Computed values

Compound & Space group & System & Method & Remark & Result \\
\hline
Sc5Ga3N8 & Immm & - & DFT-r2SCAN & - & hole mass (harmonic mean over directions) 0.411 m_e \\
RuPSe & P2$_{1}$/c, no. 14 & +2.25% (001) biaxial strain & DFT-HSE06 & - & volume 17 Å³ per atom \\
K$_{2}$FeGeTe$_{4}$ & I$\bar{4}$2m, no. 121 & uniaxial [001] strain of -1% & M06-SX & - & calculated band gap 1.0 eV \\
WMoGeSi$_{3}$ & Cm, no. 8 & - & DFT-HSE06 & - & calculated band gap 0.0 eV \\
Mg$_{2}$AuZn$_{3}$ & R$\bar{3}$m, no. 166 & - & DFT-HSE06 & - & density of states within about 0.2 eV of the Fermi level 0.193 states/eV per atom \\
GdIr$_{2}$Ga$_{2}$ & I4/mmm, no. 139 & uniaxial [001] strain of -2% & DFT-HSE06 & - & net magnetic moment 1.4 μB per atom \\
Hf$_{2}$Cl$_{4}$I$_{3}$Br & P1, no. 1 & - & r²SCAN+D3(BJ) & - & formation energy -1.8 eV per atom \\
MgLaScPt$_{2}$ & F222, no. 22 & - & DFT-r2SCAN & - & density of states within about 0.4 eV of the Fermi level 0.696 states/eV per atom \\
AgCu$_{2}$SbTe$_{4}$ & I$\bar{4}$2m, no. 121 & - & DFT-PBEsol & - & bulk modulus 54 GPa \\
Cu$_{2}$NiSiSe$_{4}$ & Fmm2, no. 42 & - & DFT-HSE06 & doubtful & calculated band gap 0.4 eV \\
HfNb2Au9 & P-3m1 & - & DFT-HSE06 & doubtful: a missing or small moment may come from starting with too little spin, or none & density of states within about 0.4 eV of the Fermi level 1.046 states/eV per atom \\
SrMg$_{2}$Sn$_{2}$ & I4/mmm, no. 139 & - & TM & - & volume 27 Å³ per atom \\
Ba$_{4}$SrAu$_{2}$S$_{7}$O & Cm, no. 8 & - & DFT-HSE06 & - & shortest distance from Ba to its first shell of neighbours 2.551 Å; longest distance from Ba to its first shell of neighbours 3.650 Å \\
NbWGeC$_{3}$ & P3m1, no. 156 & - & DFT-HSE06 & - & density of states within about 0.2 eV of the Fermi level 0.278 states/eV per atom; shear modulus (Hill average) 88.47 GPa; Young's modulus (Hill average) 234.2 GPa; elastic constant C11 371.3 GPa; elastic constant C12 128.1 GPa; elastic constant C13 142.5 GPa \\
Au$_{5}$Si & P$\bar{6}$2m, no. 189 & - & r²SCAN+D3(BJ) & - & density of states within about 0.2 eV of the Fermi level 0.344 states/eV per atom \\
Zr$_{2}$AgZn$_{6}$ & P6/mmm, no. 191 & - & rev-vdW-DF2 & - & density of states within about 0.2 eV of the Fermi level 0.582 states/eV per atom \\